First-principles data

When hexagonal cesium thorium chloride Cs3Th2Cl9 in P63/mmc, #194 is calculated with r2SCAN+rVV10, the net magnetic moment μ is 0.00 μ_B/atom.

We ran r2SCAN on hexagonal intermetallic PrFeCo4 in P-6m2, #187 (remark: 4f moments left out) and found that its net magnetic moment μ is 1.51 μ_B/atom.

We ran r2SCAN+rVV10 on AuCl in Cmcm and found that its net magnetic moment μ is 0.00 μ_B/atom.

When V2ReRh9 in R3m is calculated with r2SCAN, the net magnetic moment μ is 0.00 μ_B/atom.

When edgarite (FeNb3S6) in P6322 is calculated with PBE, the net magnetic moment μ is 0.00 μ_B/atom.

When ZrW8Al in R3m is calculated with PBE, the net magnetic moment μ is 0.00 μ_B/atom.

When cubic zirconium arsenide Zr4As3 in I-43d, #220 is calculated with r2SCAN, the net magnetic moment μ is 0.00 μ_B/atom.

We ran r2SCAN on tetragonal lanthanum rhodium bismuth antimonide LaRhBiSb in P4/nmm, #129 and found that its net magnetic moment μ is 0.11 μ_B/atom.

We ran PBE on orthorhombic CaHF3 in Pna21, #33 and found that its net magnetic moment μ is 0.00 μ_B/atom.

We ran r2SCAN on orthorhombic barium bismuth oxide Ba2Bi2O7 in Imma, #74 and found that its net magnetic moment μ is 0.00 μ_B/atom.

When RbMn4O8 in C2/m is calculated with r2SCAN (remark: the magnetic order is undecided), the net magnetic moment μ is 0.00 μ_B/atom.

We ran r2SCAN on cubic sodium ruthenium germanide Na3Ru4Ge4 in I-43m, #217 and found that its net magnetic moment μ is 0.00 μ_B/atom.

We ran r2SCAN+rVV10 on tetragonal rubidium mercury palladium chloride Rb2HgPdCl6 in I4/mmm, #139 and found that its net magnetic moment μ is 0.00 μ_B/atom.

When trigonal K4Li3As7Te7O42 in P312, #149 is calculated with r2SCAN+rVV10, the net magnetic moment μ is 0.00 μ_B/atom.

When Ta4CoNi in I422 is calculated with r2SCAN, the net magnetic moment μ is 0.00 μ_B/atom.

We ran PBE on trigonal hafnium(IV) selenite (Hf(SeO3)2) in P-3, #147 and found that its net magnetic moment μ is 0.00 μ_B/atom.